{"compound": "amorphous In-Ga-Zn oxide (In:Ga:Zn = 5:1:3)", "system": "Ga atom (bonded to 4 O at 1.79 to 1.93 Å), defect-free, quenched sample 4", "method": "LAK on r²SCAN geometries", "remark": "such values missed their lab check; a learned potential made the glass", "quadrupole coupling C_Q of ⁷¹Ga [MHz]": -20.7}
{"compound": "the reaction SiH2* → SiH* + H* on Ir(111)", "method": "rev-vdW-DF2", "remark": "this method missed its lab check; no saddle was found on the path", "energy of the proposed path's top above the adsorbed reactant [eV]": 0.00}
{"compound": "amorphous In-Zn mixed oxide with a molar In-to-Zn ratio of 2:1", "system": "Zn atom (bonded to 4 O; 3.35 Å from the defect) at an O vacancy holding one H (charge +1; as H on metal; the missing O was bonded to 3 In and 1 Zn; nearest metals Zn at 2.2 Å, In at 2.2 Å, In at 2.3 Å, In at 2.3 Å and Zn at 3.4 Å)", "method": "DFT-r2SCAN", "remark": "such values missed their lab check; a learned potential made the glass", "quadrupole coupling C_Q of ⁶⁷Zn [MHz]": 27.0, "field-gradient asymmetry η": 0.39}
{"compound": "amorphous In-Ga mixed oxide with a molar In-to-Ga ratio of 1:2", "system": "In atom (bonded to 5 O; 2.01 Å from the defect) at an O vacancy (charge +2; the missing O was bonded to 4 In; nearest metals In at 2.0 Å, In at 2.2 Å, In at 2.5 Å, Ga at 3.2 Å and In at 3.5 Å)", "method": "DFT-r2SCAN", "remark": "such values missed their lab check, which had only other elements; a learned potential made the glass; includes a lasting rearrangement of the glass", "quadrupole coupling C_Q of ¹¹⁵In [MHz]": -174, "field-gradient asymmetry η": 0.03}